Calculated properties

Sc2Ni9Al (P4/mmm) by DFT (r2SCAN) → atomic volume 12 Å^3/atom
Sr3Zn2Sn4 (C2/m) by DFT (r2SCAN) → atomic volume 28 Å^3/atom